Simulation summary

Within DFT-LDA, ordered Ag2Te0.5Se0.5 [P4mm] is found to have a formation energy of 0.05 eV per atom. Within r2SCAN meta-GGA, Ca2Cu4Te3Se [Cm] (under an applied pressure of 3 GPa) is found to have a volume of 21.7 Å³ per atom. TaAu2 [I4/mmm] was studied in PBEsol+SOC, where its density of states within about 0.2 eV of the Fermi level equals 0.761 states/eV per atom. Ga3AlP2Bi2 [Amm2] was studied in r2SCAN+D3(BJ)-ATM (remark: doubtful: it includes the strain energy of another functional's geometry), where its formation energy equals -0.16 eV per atom. ZrAuIn2 [P4/mmm] was studied in r2SCAN meta-GGA, where its lattice constant a equals 4.405 Å, its lattice constant c equals 4.240 Å, its density equals 10.45 g/cm³ and its mean distance to the nearest neighbour equals 3.057 Å. Mg2Cd3S3Te2 [R3m] was studied in PET-OMat-S+D3(BJ) (machine-learned potential), where its shear modulus (Hill average) equals 13.66 GPa, its Young's modulus (Hill average) equals 37.42 GPa, its elastic constant C11 equals 71.33 GPa, its elastic constant C12 equals 38.05 GPa, its elastic constant C13 equals 33.40 GPa and its elastic constant C33 equals 80.28 GPa. Within DFT (PBEsol), PdCoSi2 [P21] is found to have a lowest optical phonon at the zone centre (negative if imaginary) of 103.6 cm⁻¹. Within MS-PBEl, Ga2Al4PNAs4 [Cm] (remark: doubtful: it includes the strain energy of another functional's geometry) is found to have a formation energy of -0.46 eV per atom. Within r2SCAN meta-GGA, CaNbO3 [R3c] is found to have a volume of 12.4 Å³ per atom. Na3MoO3F3 [R3] was studied in HSE06 hybrid DFT, where its calculated smallest direct gap equals 5.748 eV. HgIn2SnI4 [C2/m] was studied in r2SCAN meta-GGA, where its mean distance from In to its 8 nearest neighbours equals 3.520 Å. Within PET-MAD-S 1.6 (machine-learned potential), Ga2NP [R3m] is found to have a volume of 15.6 Å³ per atom. Within PET-OMat-S (machine-learned potential), SrPd4In [F-43m] is found to have a longitudinal speed of sound in a polycrystal of 3.900 km/s, a transverse speed of sound in a polycrystal of 1.827 km/s and an elastic Debye temperature of 228.0 K. TiAuGa [F-43m] was studied in MS2, where its formation energy equals -0.45 eV per atom. Within SevenNet-0+D3(BJ) (machine-learned potential), Sn3GeS2Se6 [P3m1] (uniaxial strain ε = +2.4% along [1-100]) is found to have an energy relative to the unstrained cell of 2.877 meV/atom and a uniaxial stress, positive in tension of 1.589 GPa. Cs3RbS2 [P-4m2] (at 0.5 GPa) was studied in PBE0, where its calculated smallest direct gap equals 3.610 eV. YZrCu2Ga2 [P-6m2] was studied in HSE06 hybrid DFT, where its formation energy equals -0.54 eV per atom. PbCoCu2O4 [P4/mmm] was studied in r2SCAN meta-GGA (remark: without LO-TO splitting), where its highest zone-center phonon frequency equals 562 cm⁻¹. Within r2SCAN meta-GGA, ordered GaP0.6As0.4 [Cm] (under an applied pressure of 1 GPa) is found to have a volume of 20.9 Å³ per atom. Within HSE06 hybrid DFT, NaInSe2 [P-3m1] is found to have a calculated smallest direct gap of 2.104 eV. Within vdW-DF3-opt2, Zr4NiGe [I422] is found to have a density of states within about 0.2 eV of the Fermi level of 1.143 states/eV per atom. Within rMS-RPBEl, In3AlN3As [P3m1] is found to have a density of states within about 0.2 eV of the Fermi level of 0.072 states/eV per atom. NbRh2Hg [I4/mmm] was studied in DFT (PBEsol), where its formation energy equals -0.30 eV per atom. Within vdW-DF-cx, Hf3Si2 [P4/mbm] (-0.5% (001) biaxial strain) is found to have a volume of 17.6 Å³ per atom.